Calculated properties

Formula; Symmetry; System; Theory; Result
Hf2TiSiC4(11-20) slab; P3m1; 6.8 Å film; HSE06; ionization potential 3.84 eV
MnRuCoSn; F-43m; -; N12; "electronic DOS in a window of about ±0.2 eV centered on the Fermi energy 0.712 states/eV per atom; average vF 1.624 10⁵ m/s; electron spin polarization in an energy window around EF 82.48 %; highest spin moment of any atom 3.012 μB"
CsCl-type ruthenium aluminide; -; Co substituting for Ru (Co_Ru), 1 in 16; r2SCAN; substitutional energy 0.40 eV
Co3Pt2Cu3; Pmmm; neutral Pt-site vacancy (V_Pt) (next to 4 Co and 8 Cu), 32-atom cell, from the pure elements; PBEsol; defect formation energy 2.13 eV